Calculated properties

## Sc4CdCu2Zn (#166), -1.5% biaxial strain parallel to (0001)
hybrid DFT (HSE06) results
volume: 18.6 Å³/atom

## Ga3AlNAs3 (#160)
DFT (r2SCAN) results
lattice constant a: 3.832 Å
lattice constant c: 37.56 Å
density: 4.954 g/cm³
mean distance to the nearest neighbour: 2.266 Å

## TaHf7N4 (#156)
r2SCAN+SOC results
formation energy: -1.32 eV/atom

## Mg2Cd3AuCu2 (#21)
AM05 results
density of states within about 0.2 eV of the Fermi level: 0.240 states/eV per atom

## cubic CaSiO3 perovskite (#221), under uniaxial strain of -1.5% in the [001] direction
rigid-ion Morse (force field) results
energy relative to the unstrained cell: 1.006 meV/atom
uniaxial stress, positive in tension: -2.241 GPa

## KLiNb2S6 (#146), +2% biaxial strain parallel to (10-10)
hybrid DFT (HSE06) results
theoretical band gap: 2.00 eV

## Mn5Ga2C3 (#166), with the lattice vectors of Ti5Ga2C3
DFT (r2SCAN) results
net magnetic moment: 1.34 μB/atom

## Ba2VO3H (#71)
r2SCAN+rVV10 results
volume: 14.7 Å³/atom

## PtPd6Au (#123)
EAM (force field) results
volume: 14.9 Å³/atom

## TiS2Br2 (#12)
HSE06+D3 results
volume: 24.6 Å³/atom

## CuNi3Sn3 (#8), with the lattice vectors of AuNi3Sn3
DFT (r2SCAN) results
density of states within about 0.2 eV of the Fermi level: 0.469 states/eV per atom

## Ca7Bi3O2 (#139)
MACE-MPA-0 (machine-learned potential) results
bulk modulus: 40 GPa

## Ba3ZrTi2O9 (#38), +1% biaxial strain parallel to (001)
AK13 results
mean electron effective mass: 0.96 m_e

## Sn3SeS3Te2 (#156)
DFT (LDA) results
density of states within about 0.2 eV of the Fermi level: 0.278 states/eV per atom

## CsRb3P2Br10 (#25), at 1.5 GPa
HLE16 results
theoretical smallest direct gap: 2.916 eV

## CaScMn2Ge2 (#164), magnetic moments in a 120° spiral
AM05 results
density of states within about 0.4 eV of the Fermi level: 0.855 states/eV per atom
largest spin moment on one atom: 3.005 μB
energy relative to the parallel start: 28.28 meV per Mn atom

## InGa2AuP4 (P-42m)
DFT (r2SCAN) results
density: 5.506 g/cm³
mean distance to the nearest neighbour: 2.389 Å
lattice constant a: 5.431 Å
lattice constant c: 5.882 Å
mean distance from the Au site to its 4 nearest neighbours: 2.421 Å

## Ba2SrFe3O9 (#164), +2.25% shear, axes [11-20] and [1-100]
TM results
net magnetic moment: 0.72 μB/atom

## K2Au2SnTe4 (#21)
PET-MAD-S 1.6 (machine-learned potential) results
volume: 33.1 Å³/atom

## Pt3Mg (#139)
DFT-PBEsol results
bulk modulus: 208 GPa

## ZrFeH (#51)
SevenNet-l3i5 (machine-learned potential) results
formation energy: -0.31 eV/atom

## BaPtSi (#198)
WC results
remark: doubtful: it includes the strain energy of another functional's geometry
formation energy: -0.96 eV/atom

## Sn4Pb (P-3m1), on the lattice of In4Pb
DFT (r2SCAN) results
density of states within about 0.2 eV of the Fermi level: 0.496 states/eV per atom

## La2Zn3In5 (#5)
MACE-MPA-0 (machine-learned potential) results
volume: 24.6 Å³/atom

## BaAg2GeSe3S (#8), under biaxial strain of +1.5% in the (010) plane, other dimensions fixed
DFT (r2SCAN) results
energy relative to the unstrained cell: 3.276 meV/atom
mean in-plane stress, positive in tension: 1.395 GPa

## Mo2S2SeTe, 2D slab, both in-plane lattice constants changed by +2.4%
HSE12s results
remark: doubtful
electron affinity: 4.67 eV

## Sr2LiO2I (R-3m)
DFT (r2SCAN) results
volume: 23.8 Å³/atom

## CrPt5 (Pm), +1.2% uniaxial strain along [010]
DFT-PBEsol results
density of states within about 0.4 eV of the Fermi level: 1.251 states/eV per atom
largest spin moment on one atom: 2.490 μB
energy relative to the unstrained cell: 1.842 meV/atom
uniaxial stress, positive in tension: 3.275 GPa

## Mg2Cu (#164)
rSCAN results
density of states within about 0.2 eV of the Fermi level: 0.326 states/eV per atom

## IrCo6Pt (#187)
BEEF-vdW results
net magnetic moment: 1.38 μB/atom

## CaZnSi (#194), -2.25% biaxial strain parallel to (0001)
optPBE-vdW results
density of states within about 0.2 eV of the Fermi level: 0.278 states/eV per atom
energy relative to the unstrained cell: 11.11 meV/atom
mean in-plane stress, positive in tension: -3.563 GPa

## GaBP2 (#115)
PBEsol+D3(BJ) results
formation energy: -0.17 eV/atom